Ni<sub>7</sub>RhPt<sub>2</sub> (space group P-1, no. 2) | r²SCAN | unscreened plasma frequency 4.77 eV | rms band velocity at the Fermi level 3.40 ×10⁵ m/s | bulk resistivity × electron mean free path 9.08 ×10⁻¹⁶ Ω m² | minimum unscreened plasma frequency 4.25 eV | highest plasma frequency ω<sub>p</sub> in any direction 5.40 eV | resistivity–mean free path product along the best axis 7.85 ×10⁻¹⁶ Ω m²